First-principles data

PBEsol predicts that CoNi2Cu3Sn2 in Pm (-1.5% uniaxial strain along [100]) has a density of states within about 0.2 eV of the Fermi level of 0.604 states/eV per atom, an energy relative to the unstrained cell of 1.262 meV/atom and a uniaxial stress, positive in tension of -1.924 GPa.
LAK predicts that Au3Ag2Sn in C2/m (on the lattice of Au3In2Sn) (remark: doubtful) has a density of states within about 0.2 eV of the Fermi level of 0.254 states/eV per atom.
WC gives Ag a density of states within about 0.2 eV of the Fermi level of 0.263 states/eV per atom and a mean Fermi velocity of 14.20 10⁵ m/s.
PBEsol predicts that NiSi2 in P4/mmm has a density of states within about 0.2 eV of the Fermi level of 0.362 states/eV per atom and a mean Fermi velocity of 6.546 10⁵ m/s.
PBE predicts that Ta in Fm-3m has a density of states within about 0.2 eV of the Fermi level of 1.204 states/eV per atom and a mean Fermi velocity of 5.643 10⁵ m/s.
r2SCAN predicts that ordered AlTe0.5S0.5 in Fmmm (1 GPa) has a density of states within about 0.2 eV of the Fermi level of 0.106 states/eV per atom.
SCAN gives ScVPSb in P63mc (remark: doubtful) a density of states within about 0.2 eV of the Fermi level of 0.291 states/eV per atom.
PBEsol predicts that Mg2PCl in P-4m2 (at the lattice parameters of Co2PCl) has a density of states within about 0.2 eV of the Fermi level of 0.344 states/eV per atom and a mean Fermi velocity of 7.184 10⁵ m/s.
r2SCAN gives Co2Ni2GeSi3 in Pm (+2.4% biaxial strain in the (001) plane, other dimensions held) a density of states within about 0.2 eV of the Fermi level of 0.359 states/eV per atom.
r²SCAN+rVV10 gives In2CTe in R3m (+2% biaxial strain in the (0001) plane) a density of states within about 0.2 eV of the Fermi level of 0.011 states/eV per atom.
r2SCAN gives IrRhNiAl3 in P3m1 a density of states within about 0.2 eV of the Fermi level of 0.514 states/eV per atom.
r²SCAN+rVV10 gives ordered TiSi0.5Ge1.5 in P3m1 a density of states within about 0.2 eV of the Fermi level of 0.375 states/eV per atom.
r2SCAN gives CsCl-type MgPd in Pm-3m a density of states within about 0.2 eV of the Fermi level of 0.410 states/eV per atom.
AM05 gives Ti in Fm-3m a density of states within about 0.2 eV of the Fermi level of 1.718 states/eV per atom and a mean Fermi velocity of 3.381 10⁵ m/s.
r2SCAN gives Hf3Nb2N5 in R-3m (uniaxially strained by +0.5% along [1-100]) a density of states within about 0.2 eV of the Fermi level of 0.338 states/eV per atom, an energy relative to the unstrained cell of 0.322 meV/atom and a uniaxial stress, positive in tension of 1.819 GPa.
PBE predicts that PtAg in P63/mmc has a density of states within about 0.2 eV of the Fermi level of 0.392 states/eV per atom and a mean Fermi velocity of 8.587 10⁵ m/s.
LAK gives RuPd2NiGe2 in P-4m2 a density of states within about 0.2 eV of the Fermi level of 0.681 states/eV per atom.
rSCAN predicts that LaRu2Ge2 in I4/mmm has a density of states within about 0.2 eV of the Fermi level of 0.418 states/eV per atom.
PW91 gives Ba2Sb in I4/mmm a density of states within about 0.2 eV of the Fermi level of 0.552 states/eV per atom.
optB88-vdW gives NaLaRu2O6 in I-42m a density of states within about 0.2 eV of the Fermi level of 0.604 states/eV per atom, a spin polarisation near the Fermi level of -25.46 % and a largest spin moment on one atom of 1.160 μB.
LDA+SOC gives Nb2CAs MAX phase ((0001)-plane biaxial strain: +1.2%) a density of states within about 0.2 eV of the Fermi level of 0.339 states/eV per atom.
PBE predicts that Nb has a density of states within about 0.2 eV of the Fermi level of 1.529 states/eV per atom, a mean Fermi velocity of 5.603 10⁵ m/s, a shear modulus (Hill average) of 26.40 GPa, a Young's modulus (Hill average) of 75.31 GPa, an elastic constant C11 of 244.8 GPa and an elastic constant C12 of 132.7 GPa. Measurements on it find a shear modulus of 37.7 GPa, a Young's modulus of 103 GPa, a C11 of 240.2 GPa (bcc, single crystal, 298 K) and a C12 of 139 GPa (bcc, single crystal).
PBE predicts that Zr3Ta3Sb4 in Amm2 (remark: doubtful) has a density of states within about 0.2 eV of the Fermi level of 0.774 states/eV per atom.
PBEsol predicts that Pd2Co3 in R-3m has a density of states within about 0.2 eV of the Fermi level of 1.032 states/eV per atom, a spin polarisation near the Fermi level of -69.48 % and a largest spin moment on one atom of 1.976 μB.